First-principles data

According to r2SCAN with HSE06 band edges, B_N in beta-N4Si3 (on the 2c site with 3 Si neighbours at a mean 1.73 Å) has a zero-phonon line for hole capture in charge state -1 of 3.58 eV, a reorganisation energy λ for hole capture by a centre of charge -1 of 0.95 eV, a mean phonon energy ħω for hole capture at q = -1 of 76 meV, a Huang–Rhys factor (lower bound) for hole capture in the -1 charge state of 12.5, a classical NMP hole-capture barrier (initial charge state -1) of 1.81 eV and a 300 K emission peak width (FWHM) for capture of a VBM hole by the -1 charge state of 0.67 eV.

According to HSE06, Cd_Si in diamond cubic Si in Fd-3m has a 0–0 transition energy for electron capture starting from charge state 0 of 0.64 eV, a relaxation energy for electron capture in charge state 0 of 0.15 eV, an average phonon energy ⟨ħω⟩ for electron trapping at a defect of charge 0 of 46 meV, a lower limit of the Huang-Rhys parameter for electron capture at q = 0 of 3.2, a classical electron capture barrier for charge state 0 of 0.41 eV and a luminescence peak if a centre of charge 0 captures an electron radiatively of 0.49 eV.

According to DD-RSH-CAM, Ni on Ge's site in zinc-blende GeSi in F-43m (remark: this method missed its lab check on levels) has a 0–0 transition energy for electron capture starting from charge state 0 of 0.80 eV.

At the r2SCAN with HSE06 band edges level, interstitial Cu in ZrSiO4 in I41/amd (remark: a lower state may be missing; the carriers may be the host's own) shows a 0–0 transition energy for electron capture starting from charge state +2 of 4.37 eV, a relaxation energy for electron capture in charge state +2 of 1.29 eV, an average phonon energy ⟨ħω⟩ for electron trapping at a defect of charge +2 of 67 meV, a classical electron capture barrier for charge state +2 of 1.84 eV and a spectral width of the emission at room temperature (e⁻ capture, initial q = +2) of 0.75 eV.

According to DD-RSH-CAM, vanadium (V, which isn't a vacancy) on Ga's site in ZnInGaO4 in R3m (remark: this method missed its lab check on levels) has a zero-phonon line for hole capture in charge state 0 of 2.82 eV, a reorganisation energy λ for hole capture by a centre of charge 0 of 1.28 eV, a mean phonon energy ħω for hole capture at q = 0 of 76 meV, a Huang–Rhys factor (lower bound) for hole capture in the 0 charge state of 16.8, a classical NMP hole-capture barrier (initial charge state 0) of 0.46 eV and a vertical emission energy for radiative hole capture by the 0 state of 1.54 eV.

At the r2SCAN with HSE06 band edges level, a vanadium-on-Zr substitution in O2Zr in P4_2/nmc (remark: a charge may not be stable; this method missed its lab check on levels) shows a zero-phonon line for hole capture in charge state 0 of 3.00 eV, a reorganisation energy λ for hole capture by a centre of charge 0 of 1.08 eV, a mean phonon energy ħω for hole capture at q = 0 of 68 meV, a Huang–Rhys factor (lower bound) for hole capture in the 0 charge state of 15.9, a classical NMP hole-capture barrier (initial charge state 0) of 0.86 eV and a 300 K emission peak width (FWHM) for capture of a VBM hole by the 0 charge state of 0.69 eV.

According to HSE06, a vanadium-on-Mo substitution in 2H-MoS2 (remark: this method missed its lab check on levels) has a 0–0 transition energy for electron capture starting from charge state 0 of 1.28 eV, a relaxation energy for electron capture in charge state 0 of 0.01 eV, a luminescence peak if a centre of charge 0 captures an electron radiatively of 1.27 eV and a spectral width of the emission at room temperature (e⁻ capture, initial q = 0) of 0.05 eV.

According to HSE06, P_N in wurtzite AlN in P6_3mc has a 0–0 transition energy for electron capture starting from charge state +1 of 4.66 eV, a relaxation energy for electron capture in charge state +1 of 0.73 eV, an average phonon energy ⟨ħω⟩ for electron trapping at a defect of charge +1 of 73 meV, a lower limit of the Huang-Rhys parameter for electron capture at q = +1 of 10.1, a classical electron capture barrier for charge state +1 of 5.27 eV and a luminescence peak if a centre of charge +1 captures an electron radiatively of 3.93 eV.

At the DD-RSH-CAM level, Nb_Hf in hafnon (HfO4Si) (remark: this method missed its lab check on levels) shows a zero-phonon line for hole capture in charge state 0 of 4.56 eV, a reorganisation energy λ for hole capture by a centre of charge 0 of 0.97 eV, a mean phonon energy ħω for hole capture at q = 0 of 96 meV, a Huang–Rhys factor (lower bound) for hole capture in the 0 charge state of 10.0, a classical NMP hole-capture barrier (initial charge state 0) of 3.34 eV and a vertical emission energy for radiative hole capture by the 0 state of 3.59 eV.

At the r2SCAN with HSE06 band edges level, P_Al in Al3N4Y in Cm (an ordered alloy, on the 2a site with 4 N neighbours at a mean 1.96 Å) (remark: a charge may not be stable) shows a zero-phonon line for hole capture in charge state -3 of 3.46 eV, a reorganisation energy λ for hole capture by a centre of charge -3 of 1.30 eV, a mean phonon energy ħω for hole capture at q = -3 of 39 meV, a Huang–Rhys factor (lower bound) for hole capture in the -3 charge state of 33.3, a classical NMP hole-capture barrier (initial charge state -3) of 0.90 eV and a 300 K emission peak width (FWHM) for capture of a VBM hole by the -3 charge state of 0.66 eV.

According to r2SCAN with HSE06 band edges, interstitial Ar in InAl7N8 in Cm (an ordered alloy) (remark: the carriers may be the host's own; a lower state may be missing) has a 0–0 transition energy for electron capture starting from charge state +1 of 2.30 eV, a relaxation energy for electron capture in charge state +1 of 0.78 eV, an average phonon energy ⟨ħω⟩ for electron trapping at a defect of charge +1 of 79 meV, a classical electron capture barrier for charge state +1 of 0.74 eV and a spectral width of the emission at room temperature (e⁻ capture, initial q = +1) of 0.61 eV.

According to DD-RSH-CAM, Fe_Ga in monoclinic Ga2O3 (on the 4i site with 6 O neighbours at a mean 2.00 Å) (remark: the carriers may be the host's own; a charge may not be stable; this method missed its lab check on levels) has a 0–0 transition energy for electron capture starting from charge state +3 of 4.46 eV, a relaxation energy for electron capture in charge state +3 of 1.25 eV, an average phonon energy ⟨ħω⟩ for electron trapping at a defect of charge +3 of 51 meV, a lower limit of the Huang-Rhys parameter for electron capture at q = +3 of 24.6, a classical electron capture barrier for charge state +3 of 2.05 eV and a luminescence peak if a centre of charge +3 captures an electron radiatively of 3.21 eV.

According to HSE06, Zr_Ge in ordered GeSe0.75S0.25 in P-1 (an ordered alloy, on the 2i site with 1 S + 2 Se neighbours at a mean 2.53 Å) (remark: a lower state may be missing) has a 0–0 transition energy for electron capture starting from charge state +2 of 0.94 eV, a relaxation energy for electron capture in charge state +2 of 0.20 eV, an average phonon energy ⟨ħω⟩ for electron trapping at a defect of charge +2 of 23 meV, a lower limit of the Huang-Rhys parameter for electron capture at q = +2 of 9.0, a classical electron capture barrier for charge state +2 of 0.67 eV and a luminescence peak if a centre of charge +2 captures an electron radiatively of 0.74 eV.

According to r2SCAN with HSE06 band edges, Ag on Si's site in 3C-SiC in F-43m has a zero-phonon line for hole capture in charge state -1 of 1.77 eV, a reorganisation energy λ for hole capture by a centre of charge -1 of 0.23 eV, a mean phonon energy ħω for hole capture at q = -1 of 83 meV, a Huang–Rhys factor (lower bound) for hole capture in the -1 charge state of 2.7, a classical NMP hole-capture barrier (initial charge state -1) of 2.64 eV and a 300 K emission peak width (FWHM) for capture of a VBM hole by the -1 charge state of 0.34 eV.

At the HSE06 level, Ag_i in rock-salt MgO (remark: a lower state may be missing; this method missed its lab check on levels) shows a zero-phonon line for hole capture in charge state 0 of 5.65 eV, a reorganisation energy λ for hole capture by a centre of charge 0 of 0.79 eV, a mean phonon energy ħω for hole capture at q = 0 of 83 meV, a classical NMP hole-capture barrier (initial charge state 0) of 7.51 eV, a vertical emission energy for radiative hole capture by the 0 state of 4.86 eV and a 300 K emission peak width (FWHM) for capture of a VBM hole by the 0 charge state of 0.63 eV.

According to r2SCAN with HSE06 band edges, Co_i in zinc-blende BP in F-43m (remark: a lower state may be missing) has a 0–0 transition energy for electron capture starting from charge state +1 of 0.99 eV, a relaxation energy for electron capture in charge state +1 of 0.08 eV and a spectral width of the emission at room temperature (e⁻ capture, initial q = +1) of 0.15 eV.

According to r2SCAN+rVV10 with HSE06 band edges, N_i in zinc-blende InP (remark: a lower state may be missing) has a 0–0 transition energy for electron capture starting from charge state +1 of 0.91 eV, a relaxation energy for electron capture in charge state +1 of 0.38 eV, an average phonon energy ⟨ħω⟩ for electron trapping at a defect of charge +1 of 28 meV, a lower limit of the Huang-Rhys parameter for electron capture at q = +1 of 13.6, a classical electron capture barrier for charge state +1 of 0.18 eV and a spectral width of the emission at room temperature (e⁻ capture, initial q = +1) of 0.35 eV.

According to r2SCAN with HSE06 band edges, Fe_i in ordered Sc0.125Al0.875N in Cm (an ordered alloy) (remark: a lower state may be missing) has a zero-phonon line for hole capture in charge state 0 of 3.94 eV, a reorganisation energy λ for hole capture by a centre of charge 0 of 0.96 eV and a 300 K emission peak width (FWHM) for capture of a VBM hole by the 0 charge state of 0.62 eV.

At the DD-RSH-CAM level, Si_F in tetragonal F2Mg (remark: a charge may not be stable) shows a zero-phonon line for hole capture in charge state +2 of 8.91 eV, a reorganisation energy λ for hole capture by a centre of charge +2 of 3.23 eV, a mean phonon energy ħω for hole capture at q = +2 of 46 meV, a Huang–Rhys factor (lower bound) for hole capture in the +2 charge state of 69.5, a classical NMP hole-capture barrier (initial charge state +2) of 2.50 eV and a vertical emission energy for radiative hole capture by the +2 state of 5.68 eV.

According to r2SCAN with HSE06 band edges, Ni_C in diamond (C) (remark: this method missed its lab check on levels) has a 0–0 transition energy for electron capture starting from charge state +1 of 3.52 eV, a relaxation energy for electron capture in charge state +1 of 0.30 eV, an average phonon energy ⟨ħω⟩ for electron trapping at a defect of charge +1 of 81 meV, a lower limit of the Huang-Rhys parameter for electron capture at q = +1 of 3.7, a classical electron capture barrier for charge state +1 of 8.73 eV and a spectral width of the emission at room temperature (e⁻ capture, initial q = +1) of 0.38 eV.

According to HSE06, Ti_i in cubic AsB in F-43m (remark: a lower state may be missing; a charge may not be stable; this method missed its lab check on levels) has a 0–0 transition energy for electron capture starting from charge state +2 of 1.57 eV, a relaxation energy for electron capture in charge state +2 of 0.06 eV, a luminescence peak if a centre of charge +2 captures an electron radiatively of 1.51 eV and a spectral width of the emission at room temperature (e⁻ capture, initial q = +2) of 0.13 eV.

According to HSE06, Si_i in cubic AlSb (remark: a lower state may be missing; a charge may not be stable; this method missed its lab check on levels) has a zero-phonon line for hole capture in charge state 0 of 0.95 eV, a reorganisation energy λ for hole capture by a centre of charge 0 of 0.29 eV, a mean phonon energy ħω for hole capture at q = 0 of 25 meV, a Huang–Rhys factor (lower bound) for hole capture in the 0 charge state of 11.5, a classical NMP hole-capture barrier (initial charge state 0) of 0.38 eV and a vertical emission energy for radiative hole capture by the 0 state of 0.66 eV.

At the HSE06 level, Fe_i in cubic In2O3 (remark: a lower state may be missing; this method missed its lab check on levels) shows a zero-phonon line for hole capture in charge state +2 of 1.33 eV, a reorganisation energy λ for hole capture by a centre of charge +2 of 1.15 eV, a mean phonon energy ħω for hole capture at q = +2 of 51 meV, a Huang–Rhys factor (lower bound) for hole capture in the +2 charge state of 22.6 and a classical NMP hole-capture barrier (initial charge state +2) of 0.01 eV.

According to HSE06, B_W in 2H-S2W in P6_3/mmc (remark: not checked against measurements) has a 0–0 transition energy for electron capture starting from charge state 0 of 1.25 eV, a relaxation energy for electron capture in charge state 0 of 0.06 eV, a luminescence peak if a centre of charge 0 captures an electron radiatively of 1.19 eV and a spectral width of the emission at room temperature (e⁻ capture, initial q = 0) of 0.13 eV.

At the DD-RSH-CAM level, W_Zr in ordered Hf0.5Zr0.5O2 in P-1 (an ordered alloy) shows a zero-phonon line for hole capture in charge state +1 of 3.38 eV, a reorganisation energy λ for hole capture by a centre of charge +1 of 0.99 eV, a mean phonon energy ħω for hole capture at q = +1 of 80 meV, a Huang–Rhys factor (lower bound) for hole capture in the +1 charge state of 12.3, a classical NMP hole-capture barrier (initial charge state +1) of 1.45 eV and a vertical emission energy for radiative hole capture by the +1 state of 2.40 eV.

At the r2SCAN+rVV10 with HSE06 band edges level, N_i in 2H-MoSe2 (remark: a lower state may be missing) shows a 0–0 transition energy for electron capture starting from charge state 0 of 0.75 eV, a relaxation energy for electron capture in charge state 0 of 0.15 eV, an average phonon energy ⟨ħω⟩ for electron trapping at a defect of charge 0 of 23 meV, a lower limit of the Huang-Rhys parameter for electron capture at q = 0 of 6.6, a classical electron capture barrier for charge state 0 of 0.57 eV and a spectral width of the emission at room temperature (e⁻ capture, initial q = 0) of 0.22 eV.

According to r2SCAN with HSE06 band edges, Be on Ta's site in B-Ta2O5 in C2/c (remark: a charge may not be stable) has a 0–0 transition energy for electron capture starting from charge state +1 of 3.31 eV, a relaxation energy for electron capture in charge state +1 of 2.84 eV, an average phonon energy ⟨ħω⟩ for electron trapping at a defect of charge +1 of 46 meV, a lower limit of the Huang-Rhys parameter for electron capture at q = +1 of 62.0 and a classical electron capture barrier for charge state +1 of 0.02 eV.

At the r2SCAN with HSE06 band edges level, Cu_i in ferroelectric orthorhombic HfO2 (remark: a lower state may be missing; the carriers may be the host's own) shows a 0–0 transition energy for electron capture starting from charge state +2 of 4.10 eV, a relaxation energy for electron capture in charge state +2 of 1.17 eV, an average phonon energy ⟨ħω⟩ for electron trapping at a defect of charge +2 of 65 meV, a lower limit of the Huang-Rhys parameter for electron capture at q = +2 of 18.0, a classical electron capture barrier for charge state +2 of 1.83 eV and a spectral width of the emission at room temperature (e⁻ capture, initial q = +2) of 0.70 eV.

According to DD-RSH-CAM, Ru_i in rhombohedral GeTe (remark: a lower state may be missing; a charge may not be stable; this method missed its lab check on levels) has a zero-phonon line for hole capture in charge state -1 of 0.39 eV, a reorganisation energy λ for hole capture by a centre of charge -1 of 0.18 eV, a mean phonon energy ħω for hole capture at q = -1 of 14 meV, a Huang–Rhys factor (lower bound) for hole capture in the -1 charge state of 13.1 and a classical NMP hole-capture barrier (initial charge state -1) of 0.06 eV.

At the HSE06 level, Sn on Ba's site in tetragonal BaTiO3 in P4mm (remark: the perfect host is probably unstable at 0 K) shows a zero-phonon line for hole capture in charge state 0 of 1.72 eV, a reorganisation energy λ for hole capture by a centre of charge 0 of 1.15 eV, a mean phonon energy ħω for hole capture at q = 0 of 45 meV, a Huang–Rhys factor (lower bound) for hole capture in the 0 charge state of 25.4 and a classical NMP hole-capture barrier (initial charge state 0) of 0.07 eV.

According to HSE06, Ni on Ga's site in GaAl7N8 in Cm (an ordered alloy) (remark: this method missed its lab check on levels) has a 0–0 transition energy for electron capture starting from charge state 0 of 3.07 eV, a relaxation energy for electron capture in charge state 0 of 0.64 eV, an average phonon energy ⟨ħω⟩ for electron trapping at a defect of charge 0 of 87 meV, a lower limit of the Huang-Rhys parameter for electron capture at q = 0 of 7.3, a classical electron capture barrier for charge state 0 of 2.31 eV and a luminescence peak if a centre of charge 0 captures an electron radiatively of 2.43 eV.

According to HSE06, interstitial Ta in diamond-cubic Ge in Fd-3m (remark: an unsure finite-size correction; a lower state may be missing; a charge may not be stable; this method missed its lab check on levels) has a 0–0 transition energy for electron capture starting from charge state +2 of 0.56 eV, a relaxation energy for electron capture in charge state +2 of 0.08 eV, an average phonon energy ⟨ħω⟩ for electron trapping at a defect of charge +2 of 20 meV, a lower limit of the Huang-Rhys parameter for electron capture at q = +2 of 3.7, a classical electron capture barrier for charge state +2 of 0.77 eV and a luminescence peak if a centre of charge +2 captures an electron radiatively of 0.48 eV.